Computed values

| crystal | symmetry | functional | remark | result |
|---|---|---|---|---|
| In3Sc2YN6 | Cm, monoclinic | SevenNet-0 (machine-learned potential) | - | shear modulus (Hill average) 80.33 GPa; Young's modulus (Hill average) 207.4 GPa; Poisson's ratio (Hill average) 0.291 |
| ZrTa5Ru6 | P2/m | PET-MAD-S 1.6 (machine-learned potential) | - | shear modulus (Hill average) 53.88 GPa; Young's modulus (Hill average) 148.1 GPa; Poisson's ratio (Hill average) 0.374; longitudinal speed of sound in a polycrystal 4.403 km/s; transverse speed of sound in a polycrystal 1.973 km/s; elastic Debye temperature 262.8 K |
| Al3Ga2N3As2 | C2 | PET-MAD-S 1.6 (machine-learned potential) | - | shear modulus (Hill average) 72.52 GPa; Young's modulus (Hill average) 182.7 GPa; highest zone-centre vibration of the computed cell 633.0 cm⁻¹; energy of mixing from Ga5N3As2 and Al5N3As2 in the C2 structure 31.50 meV/atom; Poisson's ratio (Hill average) 0.260; Vickers hardness (empirical estimate) 10.95 GPa |
| InZnAuBa | R3m, rhombohedral | PET-MAD-S 1.6 (machine-learned potential) | - | shear modulus (Hill average) 21.15 GPa; Young's modulus (Hill average) 55.44 GPa; elastic constant C11 88.80 GPa; elastic constant C12 43.04 GPa; elastic constant C13 30.11 GPa; elastic constant C33 64.83 GPa |
| Zn6S5Te | C2, monoclinic | PET-OMAD-S (machine-learned potential) | - | shear modulus (Hill average) 31.96 GPa; Young's modulus (Hill average) 83.18 GPa; Poisson's ratio (Hill average) 0.301; longitudinal speed of sound in a polycrystal 4.948 km/s; transverse speed of sound in a polycrystal 2.638 km/s; elastic Debye temperature 320.6 K |
| Al4CuNi2 | Amm2, orthorhombic | PET-OMat-S (machine-learned potential) | doubtful: the cell is unstable against strain in DFT | shear modulus (Hill average) 34.31 GPa; Young's modulus (Hill average) 94.25 GPa; Poisson's ratio (Hill average) 0.373; longitudinal speed of sound in a polycrystal 5.757 km/s; transverse speed of sound in a polycrystal 2.587 km/s; elastic Debye temperature 366.0 K |
| Cu2Pt3Co | Pmm2, orthorhombic | EAM (force field) | - | shear modulus (Hill average) 47.85 GPa; Young's modulus (Hill average) 132.4 GPa; Poisson's ratio (Hill average) 0.383; longitudinal speed of sound in a polycrystal 3.940 km/s; transverse speed of sound in a polycrystal 1.716 km/s; elastic Debye temperature 244.5 K |
| NiPt2Ag2Fe5 | Pmm2, orthorhombic | PET-OMat-S (machine-learned potential) | - | shear modulus (Hill average) 85.72 GPa; Young's modulus (Hill average) 212.8 GPa; highest zone-centre vibration of the computed cell 260.0 cm⁻¹; Poisson's ratio (Hill average) 0.241; longitudinal speed of sound in a polycrystal 4.620 km/s; transverse speed of sound in a polycrystal 2.698 km/s |
| TiMn2AgLiSe6 | P312, trigonal | MACE-MPA-0 (machine-learned potential) | - | shear modulus (Hill average) 13.50 GPa; Young's modulus (Hill average) 36.95 GPa; highest zone-centre vibration of the computed cell 268.6 cm⁻¹; energy of mixing from Ag2Mn2TiSe6 and Li2Mn2TiSe6 in the P-31m structure -2.179 meV/atom; Poisson's ratio (Hill average) 0.368; longitudinal speed of sound in a polycrystal 3.446 km/s |
| Sc2HfIn3 | P4/mmm | MACE-MPA-0 (machine-learned potential) | - | shear modulus (Hill average) 43.34 GPa; Young's modulus (Hill average) 109.3 GPa; elastic constant C11 129.8 GPa; elastic constant C12 39.41 GPa; elastic constant C13 58.24 GPa; elastic constant C33 117.0 GPa |
| Zr3Cr2N5 | C2/m | PET-OMat-S (machine-learned potential) | - | shear modulus (Hill average) 112.1 GPa; Young's modulus (Hill average) 289.9 GPa; Poisson's ratio (Hill average) 0.293; longitudinal speed of sound in a polycrystal 7.471 km/s; transverse speed of sound in a polycrystal 4.045 km/s; elastic Debye temperature 607.1 K |
| ZnCd3S3Te | Pm, monoclinic | DFT-r2SCAN | - | shear modulus (Hill average) 18.77 GPa; Young's modulus (Hill average) 50.85 GPa; Poisson's ratio (Hill average) 0.354; longitudinal speed of sound in a polycrystal 4.074 km/s; transverse speed of sound in a polycrystal 1.936 km/s; elastic Debye temperature 219.0 K |
| Cd4S2SeTe | Amm2, orthorhombic | Stillinger-Weber (force field) | - | shear modulus (Hill average) 31.13 GPa; Young's modulus (Hill average) 78.26 GPa; Poisson's ratio (Hill average) 0.257; longitudinal speed of sound in a polycrystal 4.196 km/s; transverse speed of sound in a polycrystal 2.400 km/s; elastic Debye temperature 262.5 K |
| Co2Ti2Y | I4/mmm, tetragonal | SevenNet-0 (machine-learned potential) | doubtful: it relaxed to a cell whose proportions differ from the given one's by over 8% | shear modulus (Hill average) 29.88 GPa; Young's modulus (Hill average) 83.07 GPa; elastic constant C11 144.2 GPa; elastic constant C12 107.8 GPa; elastic constant C13 112.4 GPa; elastic constant C33 193.1 GPa |
| AuPtHf2 | P21/m, monoclinic | PET-OMAD-S (machine-learned potential) | - | shear modulus (Hill average) 56.41 GPa; Young's modulus (Hill average) 151.7 GPa; Poisson's ratio (Hill average) 0.345; longitudinal speed of sound in a polycrystal 3.796 km/s; transverse speed of sound in a polycrystal 1.848 km/s; elastic Debye temperature 232.4 K |
| Co6PtFe2 | C2/m, monoclinic | MACE-MPA-0 (machine-learned potential) | - | shear modulus (Hill average) 78.06 GPa; Young's modulus (Hill average) 205.3 GPa; highest zone-centre vibration of the computed cell 227.4 cm⁻¹; Poisson's ratio (Hill average) 0.315; longitudinal speed of sound in a polycrystal 5.300 km/s; transverse speed of sound in a polycrystal 2.754 km/s |
| FrLiPo | P4/nmm | PET-MAD-S 1.6 (machine-learned potential) | - | shear modulus (Hill average) 6.22 GPa; Young's modulus (Hill average) 15.88 GPa; elastic constant C11 23.33 GPa; elastic constant C12 5.93 GPa; elastic constant C13 8.52 GPa; elastic constant C33 15.32 GPa |
| W5GeSi9 | I4mm, tetragonal | PET-MAD-S 1.6 (machine-learned potential) | - | shear modulus (Hill average) 173.2 GPa; Young's modulus (Hill average) 403.2 GPa; elastic constant C11 371.9 GPa; elastic constant C12 114.5 GPa; elastic constant C13 89.29 GPa; elastic constant C33 476.2 GPa |
| U2SO3Cl4 | R3m | MACE-MPA-0+D3(BJ) (machine-learned potential) | - | shear modulus (Hill average) 12.53 GPa; Young's modulus (Hill average) 32.80 GPa; highest zone-centre vibration of the computed cell 1035 cm⁻¹; Poisson's ratio (Hill average) 0.308 |
| CuLaSrSe3 | P21/m, monoclinic | DFT-PBEsol | - | shear modulus (Hill average) 25.00 GPa; Young's modulus (Hill average) 64.14 GPa; Poisson's ratio (Hill average) 0.283; longitudinal speed of sound in a polycrystal 3.873 km/s; transverse speed of sound in a polycrystal 2.131 km/s |
| Mg2SeCl2 | P-3m1, trigonal | r²SCAN+D3(BJ) | - | shear modulus (Hill average) 20.19 GPa; Young's modulus (Hill average) 50.20 GPa; Poisson's ratio (Hill average) 0.243; longitudinal speed of sound in a polycrystal 4.386 km/s; transverse speed of sound in a polycrystal 2.555 km/s; elastic Debye temperature 304.3 K |
| CoRh | I41/amd, tetragonal | PET-OMat-S (machine-learned potential) | - | shear modulus (Hill average) 111.3 GPa; Young's modulus (Hill average) 217.8 GPa; elastic constant C11 151.0 GPa; elastic constant C12 32.49 GPa; elastic constant C13 21.49 GPa; elastic constant C33 173.6 GPa |
| CdAg2SiS4 | I-42m, tetragonal | PET-MAD-S 1.6 (machine-learned potential) | - | shear modulus (Hill average) 16.80 GPa; Young's modulus (Hill average) 46.09 GPa; elastic constant C11 73.26 GPa; elastic constant C12 54.05 GPa; elastic constant C13 51.36 GPa; elastic constant C33 78.61 GPa |
| Mo2V3Nb2 | R-3m, rhombohedral | SevenNet-0 (machine-learned potential) | - | shear modulus (Hill average) 31.88 GPa; Young's modulus (Hill average) 90.74 GPa; elastic constant C11 232.1 GPa; elastic constant C12 177.6 GPa; elastic constant C13 171.7 GPa; elastic constant C33 269.3 GPa |